DFT results

oxygen transfer from adsorbed HCO to the Si-terminated HfSi(210) surface (b < c < a setting) to form adsorbed CH was studied in rev-vdW-DF2, where its C-O bond length in the transition state (breaking bond) equals 1.83 Å, its ν‡ (magnitude of the imaginary frequency, fixed slab) equals 577 cm^-1, its total net Bader charge of the adsorbed species in the TS geometry equals -2.07 e and its ZPE correction to Ea,fwd equals -0.04 eV.

Within rev-vdW-DF2, the loss of one O atom from adsorbed HCHO to the Mo(110) surface, leaving CH₂* and O*, at a CO precoverage of 12.5 per nm² (1.12 nm² of surface per periodic cell) is found to have a C-O bond length in the transition state (breaking bond) of 1.97 Å, a ν‡ (magnitude of the imaginary frequency, fixed slab) of 369 cm^-1, a total net Bader charge of the adsorbed species in the TS geometry of -1.07 e and a ZPE correction to Ea,fwd of -0.10 eV.